First-principles data

Crystal & Space group & Theory & Result \\
\hline
Ce4B2N5 & C2/m & r2SCAN meta-GGA & C44 79.9 GPa; C55 108 GPa; C66 80.3 GPa; C15 -6.3 GPa; C25 -2.9 GPa; C35 11.1 GPa \\
triclinic C$_{10}$H$_{8}$CoN$_{6}$O$_{4}$S$_{2}$ & No. 2 & r2SCAN+rVV10 & C44 6.9 GPa; C55 7.7 GPa; C66 14.6 GPa; C14 -2.9 GPa; C15 1.9 GPa; C16 -5.0 GPa \\
tetragonal Bi$_{2}$Sr$_{5}$O$_{2}$ & No. 123 & r2SCAN+rVV10 & C11 76.4 GPa; C12 48.8 GPa; C13 22.1 GPa; C33 90.2 GPa; C44 27.6 GPa; C66 43.9 GPa \\
L12 IrMn$_{3}$ & No. 221 & r2SCAN meta-GGA & C11 219 GPa; C12 106 GPa; C44 132 GPa \\
cubic FeV$_{3}$ & No. 223 & r2SCAN meta-GGA & C11 358 GPa; C12 97.0 GPa; C44 67.5 GPa \\
Pt7InB2 & C222 & r2SCAN meta-GGA & C55 142 GPa; C66 59.2 GPa \\
orthorhombic ordered Hg$_{0.5}$Cd$_{0.5}$Se & No. 31 & r2SCAN+rVV10 & C11 77.2 GPa; C12 35.4 GPa; C13 49.2 GPa; C22 75.9 GPa; C23 48.5 GPa; C33 63.2 GPa \\
orthorhombic KDyMo$_2$O$_8$ & Pbcn, orthorhombic & r2SCAN meta-GGA & C44 17.6 GPa; C55 25.7 GPa; C66 12.0 GPa \\